Calculated properties

optB88-vdW run on Hf2PtSe4Te2 (space group P3m1) finished: mean density of states in a window of roughly ±0.2 eV centred on E_F = 0.180 states/eV per atom
PBEsol+DMFT run on HfVSi2C4 (space group P3m1) finished: largest paramagnetic-state d-shell local moment at long times = 0.111 μ_B, largest unscreened (instantaneous) d-shell local moment = 1.662 μ_B, mass enhancement m*/m = 1.099
GGA-PBEsol run on InY2Ag (space group P4/mmm) (remark: without LO-TO splitting) finished: highest Γ-point phonon frequency = 150 cm-1
vdW-DF2 run on Cd4S3Te (space group P-4m2) finished: heat of formation = -0.66 eV atom⁻¹
GW (G0W0 from r2SCAN) run on Zn5SeTe4 (space group I-4) finished: calculated bandgap = 2.39 eV
SCAN+rVV10 run on TaAu (space group Cmme) finished: cell volume per atom = 17.0 Å³ per atom
WC run on CuAu-ordered InGaP2 finished: calculated E_g^dir = 0.860 eV; vs expt.: Ga0.5In0.5P (alloy, F-43m): band gap 1.9 eV (298 K, direct, random alloy (disordered Ga/In))
GGA-PBEsol run on MgCdZn2Se3S (space group Cm) finished: ε(0) = 9.4